Computed values

Task: estimate the r²SCAN ΔSCF on r²SCAN+rVV10 geometries result for a Cl atom (bonded to Hf of the surface) of reacted HCl (split into Cl (on Hf) and H (on O)) on amorphous HfO2 with a surface fluorine density of 6.7 nm⁻² (at a coverage of 0.84/nm²) (remark: not checked against measurements; one small patch, and a learned potential made the glass; the surface is metastable, as it has a lower form; other products may be lower).
Answer: Cl 2p3/2 binding energy shift relative to Cl bonded to H in gas-phase HCl -4.04 eV, initial-state contribution to the Cl 2p3/2 core-level shift relative to Cl bonded to H in gas-phase HCl -1.53 eV and Cl 2p3/2 BE shift due to final-state effects, referenced to Cl bound to H in HCl vapor -2.51 eV